ordered ZrSe$_{0.5}$S$_{0.5}$ (space group Imma, orthorhombic)
functional: vdW-DF3-opt1
remark: doubtful
mixing enthalpy with respect to P4/nmm ZrS and P4/nmm ZrSe: 22.77 meV/atom